| compound | symmetry | system | method | result |
|---|---|---|---|---|
| K5Ba3O3 | P4/nmm | - | DFT (r2SCAN) | E_f -1.45 eV atom⁻¹ |
| Ta₂H₃ | R3̄c, No. 167 | - | DFT (r2SCAN) | E_f -0.08 eV atom⁻¹ |
| BS | C2/m, No. 12 | - | HSE06+D3 | calculated lowest direct bandgap 3.32 eV; theoretical density 2.63 g/cm³; E_hull (compound itself excluded from the hull) -86 meV atom⁻¹ |
| Os₄TaHfSc₂ | P4/mmm, No. 123 | - | DFT (r2SCAN) | electrical resistivity due to phonon scattering at 300 K in the direction of highest conductivity, calculated with r²SCAN 3.61 micro-ohm cm; resistivity anisotropy ρ_max/ρ_min (r2SCAN) 1.01; Ziman resistivity ρe-ph at T = 77 K (r²SCAN) 0.56 micro-ohm cm; phonon-limited temperature coefficient of resistivity α (r2SCAN, 300 K) 0.364 % per K; Drude scattering time τ at 300 K 49.5 fs; plasma energy ħω_p (r2SCAN) 5.21 eV |
| In₃TlTe₃ | Pnnm, No. 58 | temperature: 300 | Boltzmann equation in r²SCAN+rVV10 | average κ_lat (r2SCAN+vdW, 300 K) 0.68 W m⁻¹ K⁻¹; smallest principal value of the lattice thermal conductivity tensor at 300 K from the Boltzmann transport equation with r²SCAN 0.47 W m⁻¹ K⁻¹; highest-to-lowest directional ratio of lattice thermal conductivity κl at 300 K obtained by solving the BTE with r2SCAN force constants 1.94; mean relative phonon linewidth at 300 K (BTE, r2SCAN) 2.93 %; off-diagonal fraction κOD/κL at 300 K (BTE, r2SCAN) 13.52 % |
| Al₂TlAuPd₂Ti₃Li₂ | Imm2, No. 44 | - | B3LYP | E_f -0.56 eV atom⁻¹ |
| Y₃SmO₆ | Ia3̄, No. 206 | - | DFT (r2SCAN) | incompressibility 148 GPa |
| PaAlBa₂O₆ | Fm3̄m, No. 225 | temperature: 300 | DFT (r2SCAN) | c-axis lattice thermal conductivity at 300 K from the Boltzmann transport equation with r2SCAN 6.44 W m⁻¹ K⁻¹ |
| Ga₂CaO₄ | Pna2₁, No. 33 | - | hybrid DFT (HSE06) | electron density-of-states effective mass (HSE06) 0.38 m_e; electron complexity factor (HSE06) 1; smallest principal electron effective mass (HSE06) 0.37 m_e; HSE06 electron effective mass along the heaviest direction 0.41 m_e; minimum vertical separation between the two lowest conduction bands near the CBM (HSE06) 1.76 eV; assured Fermi surface complexity factor for electrons from HSE06 1 |
| BeGeAs₂ | I4̄2d, No. 122 | temperature: 300 | r²SCAN+rVV10 | lattice thermal conductivity along the most conductive direction at 300 K (BTE, r2SCAN) 47.56 W m⁻¹ K⁻¹; isotope-pure κph at T = 300 K, averaged over directions (BTE, r2SCAN) 49.68 W m⁻¹ K⁻¹; proportion of heat-carrying phonon scattering due to four-phonon interactions in an r2SCAN BTE calculation at 300 K 6.0 %; phonon mean free path at 50% cumulative lattice thermal conductivity at 300 K (BTE, r2SCAN) 386.9 nm; r2SCAN-BTE κl ∥ a at 300 K 47.56 W m⁻¹ K⁻¹; b-axis lattice thermal conductivity at 300 K from the Boltzmann transport equation with r2SCAN 47.56 W m⁻¹ K⁻¹ |
| GaYH₂(110) surface | Cmcm, No. 63 | - | r²SCAN+rVV10 | surface energy 1.07 J/m2 |
| V₄Nb₂O₉ | P3̄c1, No. 165 | transition: Néel | HSE06 fit to orders | Néel temperature in the mean-field approximation from a fit to HSE06 energies of magnetic configurations 1052 K; HSE06 Weiss constant from a fit to ordered spin states -1173 K; magnon bandwidth from HSE06 energy mapping 195 meV; magnon speed from a fit to HSE06 energies of magnetic configurations 44.3 km/s |
| Fe₂Se₃S | Pc, No. 7 | - | r²SCAN+rVV10 | shear modulus G 110 GPa; E 261 GPa |
| RaTiO3 | R3m | - | DFT (r2SCAN) | maximum thickness-mode coupling k_t² for longitudinal bulk acoustic waves 45.2 %; highest longitudinal piezoelectric stress constant 3.87 C m⁻²; g33,max 268.9 mV m/N; hydrostatic piezoelectric coefficient dh 19.6 pC/N; lowest principal piezoelectric d coefficient (E ∥ polar axis) 4.5 pC/N; maximum thickness-shear mode (TSM) coupling k² 96.7 % |
| InYSiO₄(010) surface | Pnma, No. 62 | - | DFT (r2SCAN) | surface energy 0.37 J/m2 |
| Ni₂GeO₄ | Pnma, No. 62 | temperature: 300 | Boltzmann equation in PET-OMat, on a structure that the potential relaxed and DFT didn't | average phonon broadening relative to mode frequency at 300 K from the BTE with a machine-learning force field 1.79 %; fractional contribution of the wave-like channel to κph at T = 300 K from the BTE using a machine-learning potential (MLP) 4.33 %; four-phonon scattering fraction for heat-carrying phonons at 300 K (BTE, MLIP) 4.4 %; phonon mean-free-path at a normalised accumulated thermal conductivity of 0.5 at 300 K (Peierls–Boltzmann equation, ML interatomic potential) 45.7 nm |
| Be₄Ni₃Co(110) surface | Im3̄m, No. 229 | ISPIN = 1 | DFT (r2SCAN) | surface energy 2.87 J/m2 |
| BiNaGeS₄ | P4/nnc, No. 126 | - | r²SCAN+rVV10 | magnetic moment per atom 0.00 μB/atom |
| Sn₂Na₂Rb₂Sb₂BrCl(011̄6) surface | P3̄m1, No. 164 | - | r²SCAN+rVV10 | surface energy 0.48 J/m2 |
| HfNbC | Pmn21 | - | Ziman's formula (on r²SCAN's electron-phonon coupling, with PBEsol's spin-orbit correction) | temperature coefficient of the phonon-limited resistivity at 300 K 0.400 % per K |
| Pb2TiPoO6 | R3m | - | hybrid DFT (HSE06) | E_f -1.60 eV atom⁻¹ |
| MgCuKSiS₄ | Pc, No. 7 | - | DFT (r2SCAN) | maximum thickness-shear mode (TSM) coupling k² 28.5 %; clamped-film sensing figure of merit 10.6 GV/m |
| Ga₄InMg₂(130) surface | Imm2, No. 44 | - | DFT (r2SCAN) | vacuum work function 3.89 eV |
| Nb3V3O8 | P-1 | - | r²SCAN+DMFT at 600 K with no U on the anions | optical absorption edge of the insulator at α = 5 μm⁻¹ from dynamical mean-field theory 1.4 eV; solar-weighted absorptance of the 200-nm-thick insulator film from dynamical mean-field theory 66 %; DMFT-calculated linear absorption coefficient for 633 nm light 23.8 per μm; DMFT reflectance at 633 nm 34 %; paramagnetic band gap in the DMFT optical calculation 1.3 eV |